Computed values

crystal	space group	system	method	remark	result
Y2TaNbO8	P2	neutral Ta interstitial, 24-atom cell, from the pure elements	r²SCAN	doubtful: it includes the strain energy of another functional's geometry	formation energy 3.98 eV
Na2ZnSnO4	C2/m	(010) surface, 4.7 Å film	GGA-PBEsol	-	surface energy 1.38 J/m2